First-principles data

polar orthorhombic (Pca21) Hf0.5Zr0.5O2 with La on 12.5% of the cation sites and Nb on 12.5% of the cation sites, stress-free, one quasi-random Hf12Zr12La4Nb4O64 cell, uniform polarization reversal with oxygen crossing the cation planes, through Pbcm by HSE06 on r2SCAN+rVV10 geometries (remark: not checked against measurements) => ferroelectric switching barrier 134.3 meV per formula unit